First-principles data

When VNbO<sub>4</sub> in Pmma (+3% strain applied along the [010] axis) is calculated with HSE, the computed band gap is 0.00 eV.
When AgCu7O4 in C2/m is calculated with PBE+D3(BJ), the computed band gap is 0.44 eV.
We ran PW91 on Hf<sub>2</sub>ZrSnS<sub>8</sub> in I-42m and found that its computed band gap is 1.00 eV.
We ran GGA-PBEsol on Pb<sub>2</sub>GeSiO<sub>8</sub> in P-4m2 and found that its computed band gap is 0.54 eV.
We ran GGA-PBEsol on Lu<sub>3</sub>ZrSe<sub>4</sub> in Pm-3m (fixed Lu<sub>3</sub>ZrS<sub>4</sub> cell) and found that its computed band gap is 0.00 eV.
When ordered W<sub>0.5</sub>Mo<sub>0.5</sub>Te<sub>2</sub> in P-6m2 ((0001)-plane biaxial strain: +1.5%) is calculated with rev-vdW-DF2, the computed band gap is 0.68 eV.
Measurements on unstrained LiCl (Fm-3m) find a band gap of 9.5 eV (approximate, exciton absorption not clearly separated, optical absorption). When wurtzite LiCl ([0001], [11-20] shear strain component = +4.5%) is calculated with LDA, the computed band gap is 5.72 eV.
Experiment gives unstrained SnO2 (rutile, P42/mnm) a band gap of 3.7 eV (0 K). When pyrite-type SnO<sub>2</sub> in Pa-3 (under biaxial strain of +2% in the (111) plane, other dimensions fixed) is calculated with PBE0@PBE, the computed band gap is 1.65 eV.
When Sr2ZrHfO6 in P4/mmm (on the lattice of Ba2ZrHfO6) is calculated with HSE06@PBE, the computed band gap is 5.22 eV.
We ran HSE06@PBE on WMo3S7Te in P3m1 (+2% biaxial strain in the (0001) plane) and found that its computed band gap is 0.61 eV.
When CsLiAu<sub>2</sub>Cl<sub>6</sub> in I-4m2 (pressurized to 1.5 GPa) is calculated with GGA-PBEsol, the computed band gap is 0.00 eV.
Measurements on In0.5Al0.5N (alloy, wurtzite, P63mc) find an optical gap of 2.56 eV (film, sputtered on sapphire, degenerate n-type 10^20-10^21 cm-3, Burstein-Moss shifted). When ordered In<sub>0.5</sub>Al<sub>0.5</sub>N in P-4m2 is calculated with HSE, the computed band gap is 2.27 eV.
When Sn2CSi5 in Cmm2 (-0.75% uniaxial strain along [010]) is calculated with TASK, the computed band gap is 0.00 eV.
When ordered Cd<sub>0.5</sub>Hg<sub>0.5</sub>Br<sub>2</sub> in P-4m2 is calculated with GGA-PBE, the computed band gap is 1.70 eV.
When CaF2-type NiSi<sub>2</sub> (-2.25% strain applied along the [110] axis) is calculated with GGA-PBEsol, the computed band gap is 0.00 eV.
When ordered Sn<sub>0.5</sub>Si<sub>0.5</sub>O<sub>2</sub> in Cmmm ((100)-plane biaxial strain: -3%) is calculated with GGA-PBEsol, the computed band gap is 2.53 eV.